Ni3Sb/AlAs (110) contact by DFT (r2SCAN) -> interfacial energy 0.91 J/m²
Zr3Ga2/AlP (110) contact by DFT (r2SCAN) -> interfacial energy 0.00 J/m²